crystal	symmetry	method	theoretical density [g cm⁻³]	decomposition energy ΔEd (compound minus competing phases) [meV atom⁻¹]	crystal binding energy relative to isolated atoms [eV/atom]	total DOS at the Fermi energy [per eV per atom]
Sc6VB8N3	P-3m1	DFT (r2SCAN)	4.13	24	6.44	0.16